orthorhombic RhPdAuIn₂ [Cmmm] / DFT (r2SCAN) / D_calc 12.34 g/cm3 / decomposition energy ΔE_d (compound minus competing phases) 64 meV/atom / atomization energy per atom 3.94 eV/atom / DOS at E_F 0.41 per eV per atom
tetragonal Sr₂₃HgSi₈O₄₀ [P4] / DFT (r2SCAN) / E_form -3.14 eV/atom
monoclinic Mn(H₂PO₄)₂ [C2/c], scheme: MBD-FI, parts: layers / HSE06+TS (on r2SCAN+U+rVV10's structures) / HSE06+TS exfoliation energy 20.5 meV/Å²
orthorhombic BiSbO₃ [Imma] / DFT (r2SCAN) / weighted surface energy of the Wulff shape 0.11 J/m2 / flatness of the minimum-surface-energy crystal shape 1.19 / elongation of the equilibrium crystal shape 1.77 / energy of formation for a particle 5 nanometres in size -1.318 eV/atom